At the RPBE//rev-vdW-DF2 level, the reaction Ru(Me-amd)2* → Ru(CH3NC(CH3)NCH2)(Me-amd)* + H* on Al/Ru-terminated RuAl(110) (Me-amd: N,N'-dimethylacetamidinate) shows an activation barrier relative to the adsorbed reactant of 0.69 eV. At the rev-vdW-DF2 level, SiH2Cl2* dissociation into SiH2Cl* and Cl* on the Si-terminated (112) surface of tetragonal WSi2 with 12.9 preadsorbed O atoms per nm² (1.24 nm² of surface per periodic cell) (remark: this method missed its lab check on clean surfaces' barriers; the surface itself rearranges; the barrier may be too high, as the path starts above the reactants' lowest state; the layer rearranges into a higher form than its reference, and a lower one may exist; may include a further rebuilding of the surface) shows an activation barrier relative to the adsorbed reactant of 2.60 eV and a reverse barrier height, Eb,rev, from products at infinite separation on the surface of 2.91 eV. According to r2SCAN+rVV10//rev-vdW-DF2, MoO2I2(a) → MoO2I(a) + I(a) on the Mo(110) surface with a preadsorbed hydrogen density of 10.7 atoms/nm² (1.12 nm² of surface per periodic cell) (remark: the same calculation in rev-vdW-DF2 missed its lab check on clean surfaces' barriers; it may split as it lands) has an activation barrier relative to the adsorbed reactant of 0.10 eV. According to RPBE//rev-vdW-DF2, the reaction Ir(C2H4)(Cp)* → Ir(Cp)* + C2H4* on Ir(100) (remark: an adsorbate's ring lies on the surface, and has nearly left its metal; close to its periodic image, so may depend on the cell's size) has an activation barrier relative to the adsorbed reactant of 1.36 eV. At the r2SCAN+rVV10//rev-vdW-DF2 level, SiH2CH3* → SiHCH3* + H* on Si/Ti-terminated Ti5Si3(0001) (remark: the same calculation in rev-vdW-DF2 missed its lab check; run without spin, with rev-vdW-DF2's change with spin added; the program warned about an electronic state) shows an activation barrier relative to the adsorbed reactant of 0.78 eV. At the optB88-vdW//rev-vdW-DF2 level, the reaction Si(CH3)2(OC(CF3)(CHC(CF3)(O)))* → hfac* + Si(CH3)2* on Cu(111) (hfac: hexafluoroacetylacetonate) (remark: the same calculation in rev-vdW-DF2 missed its lab check; the top lies below the separated reactants or products) shows an activation barrier relative to the adsorbed reactant of 0.49 eV. According to optB88-vdW//rev-vdW-DF2, SiHCl2(ads) → SiCl2(ads) + H(ads) on NiSi(010) (Ni/Si termination, b < a < c) (remark: the same calculation in rev-vdW-DF2 missed its lab check) has an activation barrier relative to the adsorbed reactant of 0.48 eV. According to r2SCAN+rVV10//rev-vdW-DF2, the reaction Rh(acac)(cod)* → Rh(acac)* + cod* on Rh(211) precovered with 1.1 acac per nm² (1.78 nm² cell, acac: acetylacetonate, cod: 1,5-cyclooctadiene) (remark: the same calculation in rev-vdW-DF2 missed its lab check on clean surfaces' barriers; the barrier may be far too high, as the path may not begin at the reactant's lowest pose; close to its periodic image, so may depend on the cell's size; DFT didn't follow the whole path; the slab's lower magnetic state isn't used) has an activation barrier relative to the adsorbed reactant of 1.25 eV and an apparent activation energy relative to the gas-phase reactant of -2.95 eV. At the optB88-vdW//rev-vdW-DF2 level, the reaction HfH(NH2)(Cp)* → HfH(NH2)* + (Cp)* on Hf/N-terminated HfN(100) (remark: the same calculation in rev-vdW-DF2 missed its lab check; a much lower path may exist; DFT didn't follow the whole path) shows an activation barrier relative to the adsorbed reactant of 1.43 eV. At the r2SCAN+rVV10//rev-vdW-DF2 level, splitting of CH3N(C)CH2CN(CH)CH3* into co-products CH3N(C)CH2CNCH3* and CH* on the (0001) face of cobalt (remark: the same calculation in rev-vdW-DF2 missed its lab check; its magnetic state may differ from rev-vdW-DF2's) shows an activation barrier relative to the adsorbed reactant of 0.79 eV. According to RPBE//rev-vdW-DF2, the reaction Mo((CH3)3CN)2(N(CH3)2)2* → Mo((CH3)3CN)2(CH3NCH2)(N(CH3)2)* + H* on Si-terminated tetragonal MoSi2(112) precovered with 4.8 CH3 per nm² (1.65 nm² of surface per periodic cell) (remark: the barrier may be too high, as the path starts above the reactants' lowest state; the surface itself rearranges; the layer rearranges into a higher form than its reference, and a lower one may exist; the reactant is unbound in this method, so this means little) has an activation barrier relative to the adsorbed reactant of 2.83 eV. According to RPBE//rev-vdW-DF2, the reaction AlH3(N(CH3)3)* → AlH3* + N(CH3)3* on Al-terminated θ-CuAl2(001) precovered with 1.1 iPr-amd per nm² (1.83 nm² cell, iPr-amd: N,N'-diisopropylacetamidinate) has an activation barrier relative to the adsorbed reactant of 0.92 eV and an apparent activation energy relative to the gas-phase reactant of 0.50 eV.